DFT results

Formula; System; Functional; Remark; Result
gaseous Nb(SH)3; name: tris(sulfanyl)niobium; CCSD(T)//ωB97X-D3(BJ); not checked against measurements; anion vertical detachment energy (the anion is rearranged) 2.39 eV
gaseous ZrClI; name: chloroiodozirconium; PBE0-D3(BJ)//ωB97X-D3(BJ); "not checked against measurements; a ground state's spin is unsure; probably a little low, as the bonds to iodine come out too short"; anion vertical detachment energy 1.38 eV
gaseous Ru(dmae)2; name: bis(2-dimethylaminoethoxo)ruthenium; r2SCAN-D4//ωB97X-D3(BJ); not checked against measurements; anion vertical detachment energy 0.34 eV
gaseous PdCp(OH); name: (cyclopentadienyl)(hydroxo)palladium; B2GP-PLYP-D3(BJ)//ωB97X-D3(BJ); not checked against measurements; anion vertical detachment energy 2.42 eV
gaseous (SiF3)2O; name: hexafluorodisiloxane; ωB97M-V//ωB97X-D3(BJ); "not checked against measurements; the ion is at best metastable"; anion vertical detachment energy 2.72 eV
gaseous MoCpMe(CO); name: carbonyl(cyclopentadienyl)(methyl)molybdenum; B2GP-PLYP-D3(BJ)//ωB97X-D3(BJ); not checked against measurements; anion vertical detachment energy 1.73 eV
gaseous InMe3(OMe2); name: (dimethyl ether)trimethylindium; r2SCAN-D4//ωB97X-D3(BJ); "not checked against measurements; the ion is at best metastable"; anion vertical detachment energy (the anion is in loosely held pieces) 1.15 eV
gaseous FeCl; name: iron monochloride; B2GP-PLYP-D3(BJ)//ωB97X-D3(BJ); not checked against measurements; anion vertical detachment energy 1.53 eV